First-principles data

amorphous InGaO_x (In/Ga = 2/1), O atom (bonded to 2 In and 1 Ga; 3.33 Å from the defect) (the higher in coupling of 2 such) at an O vacancy holding two H (charge +2; as one H on metal and a hydroxyl; the missing O was bonded to 3 In and 1 Ga; nearest metals In at 2.1 Å, Ga at 2.1 Å, In at 2.4 Å, In at 2.6 Å and In at 3.3 Å) by LAK on r2SCAN geometries (remark: such values missed their lab check; a learned potential made the glass) -> ¹⁷O C_Q 5.04 MHz
interstitial H near the interface of SiO2 with the polar 4H-SiC faces, (0001) and (000-1), 4.7 Å into the 4H-SiC from interface 2, the C face, (000-1), of 4H-SiC against SiO2, bonded to 1 C + 1 Si at charge +1, bonded to 3 Si at charge -1 by HSE06 (remark: one site in one model; a metastable level; this method missed its lab check) -> Franck–Condon level for 0 → -1 above the valence band top of 4H-SiC 1.98 eV, E_rel (q: 0 → -1, after the vertical transition) 0.75 eV, Franck–Condon level for -1 → 0 above the valence band top of 4H-SiC 0.60 eV, E_rel (q: -1 → 0, after the vertical transition) 0.63 eV, mass-weighted displacement ΔQ between charge states 0 and -1 1.1 amu^½ Å
amorphous InGaZnO4 (a-InGaZnO4), O atom (bonded to 1 In, 1 Ga and 2 Zn; 3.19 Å from the defect) at interstitial H (charge -1; as a hydroxyl; nearest metals In at 2.5 Å, Ga at 2.6 Å, Ga at 2.7 Å, In at 2.8 Å and Ga at 2.9 Å) by LAK on r2SCAN geometries (remark: such values missed their lab check; a learned potential made the glass; metals trap two of the electrons, and in HSE06 such forms are almost never as stable as charge +1; the sign means little, as η is near 1) -> ¹⁷O C_Q 3.57 MHz
AlN [P63mc, hexagonal], Al PKA, wurtzite structure, bonded to 4 N, 192-atom cell at 0 K, kicked along [-0.7 1 -0.3 0.12], 50° from pointing at a bonded neighbour, on a line that passes 0.8 Å from the Al atom 3.0 Å ahead, one trajectory after a recoil of 39.1 eV by r2SCAN (remark: not checked against measurements) -> stored energy of the relaxed damage 11.65 eV
initially bare Ru(0001), after adsorbing 7.9 Cl per nm², reaction 1/2 Cl2(g) → Cl(surface), 0.76 nm² cell by r2SCAN+rVV10 (remark: this method missed its lab check) -> mean reaction energy between zero coverage and this coverage -2.48 eV, average ΔE of reaction over the coverage range from 5.3 per nm² to the present coverage -1.74 eV
orthorhombic Ta3N5, point defect In(Ta), 8f site, 6-fold N coordination, ⟨d⟩ = 2.09 Å by HSE06 (remark: this charge state isn't settled) -> nearest-neighbor In-N distance (charge state +4) 2.03 Å, In off-site displacement, q = +4 0.24 Å, nearest-neighbor In-N distance (charge state -2) 2.08 Å, In off-site displacement, q = -2 0.10 Å
SiH(CH3)2* dissociation to Si(CH3)2* + H* at the (110) surface of tungsten by r2SCAN+rVV10//rev-vdW-DF2 (remark: the same calculation in rev-vdW-DF2 missed its lab check) -> activation energy (Ea) relative to the adsorbed reactant state 0.13 eV
the aqueous cleavage of the Y-O bond of YCl2(H2O)-OY(OH)2(H2O) (a cluster model of Y2O3) by OH⁻, 3 further explicit waters, etchant at 1 mol/L, hydrolysis by r2SCAN-D4/SMD//B3LYP-D4 (remark: this method missed its lab check; rough, as its top isn't a saddle; the metal has fewer neighbors than in many solids, so may react far more easily than its film; the metal may hold too few waters; ωB97M-V's barriers on metals are below measured ones; forms with a further bridge, which can be much lower, were left out) -> largest free energy barrier at 25 °C measured from the reactants or any preceding minimum 47.8 kJ/mol, base-10 logarithm of the per-bond Eyring rate in s⁻¹ at 25 °C and an etchant concentration of 1 mol L⁻¹ 4.4
cleavage of chlorine from surface-bound SiCl3, with SiCl2 and Cl both staying adsorbed, on NiSi2(111) terminated by silicon by optB88-vdW//rev-vdW-DF2 (remark: not checked against measurements) -> reaction energy relative to isolated adsorbed species, without coadsorbate interactions 0.09 eV
Pt [Fm-3m], free-standing 2.94 nm thick (111) film, 13 atomic layers, 300 K, current along [10-1], by projection on atomic spheres by PBEsol -> relative contribution of atomic layer 7 from the top to the ballistic conductance 7.7 %
one Sn atom on free-standing monolayer 1H-MoS2 with Nb in place of one Mo by HSE06+rVV10 on r2SCAN+rVV10 geometries (remark: not checked against measurements) -> Eb for penetration through the sheet, from the landing site 6.26 eV
the aqueous conversion of [Sn(NH2OH)(H2O)5]²⁺ (distorted pentagonal pyramidal, singlet, ligand bound by 1 O on N, protonated at amine N) to [Sn(NH2OH)(H2O)4]²⁺ (square pyramidal, singlet, ligand bound by 1 O on N, protonated at amine N), balanced by liquid water; ligand, in any protonation state: hydroxylamine by PBE0-D3(BJ)/SMD//B3LYP-D4 with no outer waters (remark: not checked against measurements) -> ΔG°(25 °C) -7.5 kJ/mol
a-Si2N2O (NH2: 1.7 nm⁻², OH: 3.4 nm⁻², NH: 3.4 nm⁻²), reaction O-[C3H9Si]* + MoCl5 → O-MoCl4* + [C3H9Si]Cl at a full inhibitor layer of (dimethylamino)trimethylsilane (bound by SiMe3(NMe2) + H* → SiC3H9* + C2H7N; 2.5 per nm²), 1.18 nm² periodic slab model by optB88-vdW//r2SCAN+rVV10 (remark: not checked against measurements; from a constrained structure, not a true saddle; its edge-sharing tetrahedra may be unusually reactive; one patch of a glass that a learned potential made; the slab has a lower form) -> transition-state energy relative to the separated reactants 1.27 eV, surface reaction barrier starting from the adsorbed state 2.02 eV
gas-phase dissociative ionization e⁻ + Mo(NtBu)2(OH)2 → Mo(NtBu)2(OH) + OH⁺ + 2 e⁻ by ωB97M-V//ωB97X-D3(BJ) (remark: not checked against measurements) -> 0 K thermochemical limit for the reaction 17.27 eV
crystalline InGaZnO4 (R3m) at a substitutional Nb doping level of 3.1×10²¹/cm³ (Ga-site fraction 25%), layered Ga/Zn ordering, periodically repeated neutral impurities of Cs symmetry, r2SCAN lattice of the pure host crystal, spin-orbit coupling not included by r2SCAN (remark: the same calculation in HSE06 missed its lab check; another form is close in energy, and other methods may prefer it; the band is ill-defined, so it's taken as rigid; dopant states pin the Fermi level, so the carrier count is an estimate) -> EF − E_VBM 3.726 eV, increase in the optical gap ΔEg,opt 1.982 eV
dissociative ionization of gas-phase CFCl2Br by electron impact to give CFClBr⁺ + Cl + 2e⁻ by r2SCAN-D4//ωB97X-D3(BJ) -> 0 K thermochemical limit for the reaction 11.15 eV
AlNb3 [Pm-3n, cubic], vacancy-mediated Nb self-diffusion jump, d = 2.59 Å, Δ(x, y, z) = (0.5, 0, 0) in fractional coordinates by r2SCAN + a wind-force scattering model (remark: this method missed its lab check; the lattice has imaginary phonons in one or more functionals; the calculated sign isn't robust; its sign is often wrong in transition metals) -> K (= Z*w·ρ, j ∥ jump direction, negative along the electron flow) -37 μΩ-cm
amorphous indium gallium zinc oxide with an atomic ratio of In:Ga:Zn = 1:3:2, Zn atom (bonded to 4 O; 3.98 Å from the defect) at interstitial H (charge -1; as H on metal; nearest metals Ga at 1.5 Å, Zn at 2.6 Å, Ga at 3.0 Å, Ga at 3.0 Å and Ga at 3.1 Å) by r2SCAN (remark: such values missed their lab check; a learned potential made the glass; usually not the lowest form at this charge) -> C_Q(⁶⁷Zn) 10.9 MHz, quadrupole asymmetry parameter η 0.53
amorphous SiO2 with 1.4 free OH per nm², etch step (*O)3SiF + HCl(g) → (*O)2SiClF + *OH (HCl breaking the Si-O back bond), at the Si that starts bonded to F at 1.58, O at 1.62, O at 1.64 and O at 1.66 Å, whose 1.66 Å bond breaks, 1.45 nm² cell by RPBE//r2SCAN+rVV10 (remark: r2SCAN+rVV10 missed its lab check on barriers; one patch of a glass that a learned potential made; one site of one small amorphous model; the surface is metastable, as it has a lower form) -> E_act (adsorbed reactants → TS) 1.29 eV, transition-state energy relative to the separated reactants 1.30 eV, backward activation energy Ea,b 1.68 eV
H-terminated Si(100)-(2×1) (one H per dimer atom), C atom (in C10H14IrO4; bonded to H and 2 C; one of 2 alike) of the adsorbed product of the step Si-H* + Ir(acac)3 → Si-Ir(acac)2* + Hacac, adsorption density 0.85 nm⁻² by HSE06 ΔSCF on r2SCAN+rVV10 geometries (remark: its lab check passed, but had no case like this; the product may have lower forms) -> C 1s core-electron binding energy (CEBE) from the adsorbate-free substrate's vacuum level on a scale anchored to one measured line 289.13 eV
bare Ir(111), Cl atom (in Cl2Si; bonded to Si) of reacted Si2Cl6 (split into Cl2Si (on Ir), Cl3Si (on Ir) and Cl (on Ir)), coverage 0.98 per nm² by r2SCAN on r2SCAN+rVV10 geometries (remark: other products may be lower) -> Cl Bader charge (ground state) -0.73 e, Cl Bader charge (core-hole state, incl. hole charge) -0.05 e, increase in the adsorbate's Bader electron population with the core hole (an overestimate of the charge transfer) 0.95
gaseous SiCl2(NiPr2)⁻, singlet, anion of: dichloro(diisopropylamido)silicon by ωB97X-D3(BJ) -> zero-point vibrational energy 5.408 eV
hexagonal wurtzite Al0.67Sc0.33N(0001) slab between the N-terminated (111) surfaces of two NbN electrodes shorted together, 8-cation-plane alloy slab with ordered zigzag chains of the minor cation, NbN in the NaCl structure epitaxially strained to the slab, atomically abrupt contacts, no domain walls by RPBE on r2SCAN+rVV10 geometries (remark: not checked against measurements; the electrode is strained by up to 5.0%; an electrode reconstructed) -> electric field across the film thickness (negative when opposing the polarisation) -0.7 MV/cm
gaseous SnMe2(SiH3)⁻, singlet, anion of: dimethyl(silyl)tin by ωB97X-D3(BJ) -> zero-point vibrational energy 2.562 eV